Simulation summary

Q: What does r2SCAN+rVV10 with HSE06 band edges give for the Cu₃TaSe₄ (110)/Cu₂GeSe₃ (010) heterojunction?
A: The valence offset (film less substrate) is -0.0917 eV and the conduction offset (film less substrate) is 1.82 eV.

Q: What does r2SCAN+rVV10 with HSE06 band edges give for the AlF₃ (0001)/PtS₂ (0001) heterojunction?
A: The valence offset (film less substrate) is -8.50 eV and the conduction offset (film less substrate) is 1.05 eV.

Task: estimate the r2SCAN+rVV10 with HSE06 band edges result for the BaMg₂As₂ (0001)/MoSe₂ (0001) heterojunction.
Answer: valence offset (film less substrate) 0.963 eV and conduction offset (film less substrate) 1.14 eV

Q: What does r2SCAN+rVV10 with HSE06 band edges give for R-3m RbTbS2(10-14) on R-3 CaPtF6(01-12) (remark: 4f levels left out)?
A: The valence offset (film less substrate) is 2.86 eV and the conduction offset (film less substrate) is 1.34 eV.